* gas-phase dissociative ionization e⁻ + MnEt(CO)5 → Mn(CO)5 + C2H5⁺ + 2 e⁻: r2SCAN-D4//ωB97X-D3(BJ) (remark: not checked against measurements) thermochemical threshold at 0 K 9.86 eV
* gas-phase dissociative ionization e⁻ + Zr(NH2)(NMe2)2 → Zr(NH2)(NMe2) + NMe2⁺ (rearranged) + 2 e⁻: B2GP-PLYP-D3(BJ)//ωB97X-D3(BJ) (remark: not checked against measurements; a ground state's spin is unsure) thermochemical threshold at 0 K 9.85 eV
* the gas-phase dissociative ionization e⁻ + Mg(OH)(Me-amd) → Mg(OH)⁺ + Me-amd + 2 e⁻, Me-amd: N,N'-dimethylacetamidinato: B2GP-PLYP-D3(BJ)//ωB97X-D3(BJ) (remark: not checked against measurements) thermochemical threshold at 0 K 11.89 eV
* the gas-phase dissociative electron attachment e⁻ + MgCp(NEt2) → MgCp + NEt2⁻: ωB97M-V//ωB97X-D3(BJ) (remark: not checked against measurements) thermochemical threshold at 0 K 2.44 eV